{"compound": "H/Ge(110) at a coverage of one H on every top-layer Ge atom", "system": "etch step (*Ge)(*GeH)GeF2 + HCl(g) → (*GeH)GeClF2 + *GeH (HCl breaking the Ge-Ge back bond; once the site has reacted with 1 HF), 1.36 nm² surface cell", "method": "r2SCAN+rVV10", "Ge-Cl distance at the transition state (a bond that the reaction forms) [Å]": 2.55, "Ge-H distance at the transition state (a bond that the reaction forms) [Å]": 2.14, "Cl-H distance at the transition state (a bond that the reaction breaks) [Å]": 1.39, "Ge-Ge distance at the transition state (a bond that the reaction breaks) [Å]": 3.31, "lower bound on the transition state's imaginary frequency [cm-1]": 223}